First-principles data

## Cs2ZrMo3O12 [C2/c, No. 15]
r2SCAN results
max. polar LO freq.: 973 cm⁻¹